Computed values

1. calcite-type InBO₃, +2% axial strain in the [11̄00] direction: r²SCAN hole mass (harmonic mean over directions) 1.519 m_e, energy relative to the unstrained cell 2.884 meV/atom, uniaxial stress, positive in tension 4.601 GPa